Calculated properties

crystal & symmetry & method & remark & ΔH$_{mix}$ relative to Co$_3$Cu$_3$Sn$_2$ (Pmm2) and Co$_3$Ag$_3$Sn$_2$ (Pmm2) [meV atom⁻¹] \\
\hline
Ag2 Co3 Cu1 Sn2 & Pmm2 & PET-OMat-S (machine-learned potential) & doubtful: the cell and its end members may not have kept one structure & 28.26 \\